Computed values

r²SCAN run on zinc selenide, substitutional Be impurity at the Zn site (BeZn), charge-neutral (remark: a lower structure may have been missed; this charge state may not be the stable one) finished: Be displacement from the ideal lattice site = 0.00 Å
r²SCAN run on rhombohedral indium gallium zinc oxide (R3m, rhombohedral), substitutional Be impurity at the Ga site (BeGa), ordered cell, defect charge -1 finished: Be displacement from the ideal lattice site = 0.40 Å
r²SCAN run on aluminum nitride, substitutional Be impurity at the Al site (BeAl), net charge -1 e finished: Be displacement from the ideal lattice site = 0.03 Å
r²SCAN run on silicon, substitutional Be impurity (BeSi), net charge -2 e finished: Be displacement from the ideal lattice site = 0.00 Å